DFT results

formula & symmetry & system & functional & remark & result \\
\hline
A-type lanthanum sesquioxide & - & defect pair of hafnium at the lanthanum position and an oxygen interstitial, charge +1, on the O site with 6 La at 2.73 Å & r2SCAN & - & QTAIM charge of a single O atom 3.8 Å away from the defect centre -1.36 e; QTAIM charge of a single O atom 3.9 Å away from the defect centre -1.44 e; QTAIM charge of a single La atom 4.5 Å away from the defect centre 2.09 e \\
hydroxylated alpha-phase Al2O3 (0001) with 15.3 × 10¹⁴ bridging OH groups per cm² & - & surface O atom (bonded to H and 2 Al, and to Ga of the adsorbate; donating an H bond to O; 0.1 Å above the adsorbate-free surface's top heavy atom) beside intact adsorbed Ga(NMe2)3, coverage 0.73 per nm² & r2SCAN on r2SCAN+rVV10 geometries & - & net Bader charge of the oxygen atom in the ground state -1.45 e; final-state Bader charge of O, including the core-hole charge -0.91 e \\
clean monoclinic HfO2(001) surface & - & surface O atom (bonded to 2 Hf; 0.1 Å below the adsorbate-free surface's top heavy atom) beside intact adsorbed SiMe3(NHSiMe3), coverage 0.95 per nm² & r2SCAN on r2SCAN+rVV10 geometries & the surface is metastable, as it has a lower form; at best metastable, as a reacted form is lower; a bond of the surface opens & net Bader charge of the oxygen atom in the ground state -1.24 e; final-state Bader charge of O, including the core-hole charge -0.74 e \\
monoclinic zirconium(IV) oxide & P21/c & defect pair of scandium at the zirconium position and an oxygen vacancy, charge +1, on the O site with 3 Zr at 2.05 to 2.16 Å & r2SCAN & - & QTAIM charge of a single O atom 4.2 Å away from the defect centre -1.36 e; QTAIM charge of a single Zr atom 4.4 Å away from the defect centre 2.66 e; QTAIM charge of a single O atom 4.6 Å away from the defect centre -1.34 e; QTAIM charge of a single O atom 5.2 Å away from the defect centre -1.34 e; QTAIM charge of a single Zr atom 5.3 Å away from the defect centre 2.66 e \\
(101) face of alpha-cristobalite SiO2 carrying 4.9 hydroxyls per square nanometre as single silanols & - & surface O atom (bonded to Si, and to Hf of the adsorbate; 0.4 Å below the adsorbate-free surface's top heavy atom) beside the adsorbed product of the step O-Hf(NEtMe)3* + HCOOH → O-Hf(NEtMe)2(O2CH)* + HNEtMe (earlier: Hf(NEtMe)4 binds at O-H and loses NEtMe as HNEtMe), coverage 0.61 per nm² & r2SCAN on r2SCAN+rVV10 geometries & the product may have lower forms & net Bader charge of the oxygen atom in the ground state -1.46 e; final-state Bader charge of O, including the core-hole charge -0.83 e \\
rutile (titanium(IV) oxide) & - & defect pair of gallium at the titanium position and an oxygen vacancy, charge +1, atom: O with 1 Ga at 1.89 Å and 2 Ti at 1.90 to 2.05 Å, 1.9 Å from the defect & r2SCAN & - & net Bader charge on O in the ground state -1.22 e; defect-induced change in the Bader charge on oxygen -0.05 e \\